{"formula": "Cd", "sg": "P-3m1, trigonal", "xc": "r2SCAN meta-GGA", "energy above the convex hull of competing phases [meV/atom]": 8, "total density of states (TDOS) at EF [per eV per atom]": 0.31}
{"formula": "Sr2CaBr6", "sg": "Pnnm, orthorhombic", "xc": "r2SCAN+rVV10", "energy above the convex hull of competing phases [meV/atom]": 38}
{"formula": "MnFeSiN3", "sg": "C2", "xc": "r2SCAN meta-GGA", "energy above the convex hull of competing phases [meV/atom]": 22}
{"formula": "CaCO3", "sg": "P3221", "xc": "r2SCAN meta-GGA", "energy above the convex hull of competing phases [meV/atom]": 12}
{"formula": "ZnSc2Se4", "sg": "Fd-3m", "xc": "r2SCAN+rVV10", "energy above the convex hull of competing phases [meV/atom]": 14}
{"formula": "NaVWO6", "sg": "P-3, trigonal", "xc": "r2SCAN meta-GGA", "energy above the convex hull of competing phases [meV/atom]": 38}
{"formula": "CaZr(BO3)2", "sg": "R-3c, rhombohedral", "xc": "r2SCAN meta-GGA", "energy above the convex hull of competing phases [meV/atom]": 21}
{"formula": "CrSbO4", "sg": "I41md", "xc": "r2SCAN+U", "energy above the convex hull of competing phases [meV/atom]": -120}